DFT results

We ran PBEsol on palmierite-type Ba3Nb2O8 (compare: mixture) and found that its electronic band gap from the PBE functional revised for solids (PBEsol) is 4.55 eV.